Calculated properties

With MACE-MPA-0 (machine-learned potential), we obtain for ordered AlP0.875As0.125 (space group No. 160) a formation energy of -0.61 eV per atom. With PBE, we obtain for La5Mn4AuAl15 (space group No. 107) a formation energy of -0.33 eV per atom. Calculations on In2AlPSb2 (space group I-4m2) with PET-OMAD-S (machine-learned potential) yield a formation energy of -0.11 eV per atom. With PBE+U, we obtain for Ca3Ir2CrO9 (space group Cmcm) a formation energy of -2.19 eV per atom.